Simulation summary

Crystal; Symmetry; Case; Method; Bulk modulus K [GPa]
K2BrI; P4/mmm; -; PET-MAD-S 1.6 (machine-learned potential); 20
RuVSb; F-43m, No. 216; on the lattice of NbRuSb; GGA-PBE; 116
Fe6CoPt; Amm2; -; PET-OMat-S (machine-learned potential); 168
ordered In0.25Ga0.5Al0.25Sb; Cm, No. 8; -; LDA; 52
MoSeTe; R3m; -; LDA; 50
SnPbSi6; P-42m; on the lattice of SnGeSi6; GGA-PBE; 94
cubic BaZrO3; Pm-3m; -; GGA-PBEsol; 163
Hf4C3N; Pm-3m, No. 221; -; GGA-PBE; 250